{"formula": "Rh", "sg": "Fm-3m", "case": "randomly placed Re atoms on Rh sites, 2.9 per 100 lattice sites", "xc": "DFT-PBEsol", "d_min(Re–Re) [Å]": 2.68, "minimum Re–Rh nearest-neighbor distance [Å]": 2.62, "d_min(Rh–Rh) [Å]": 2.63}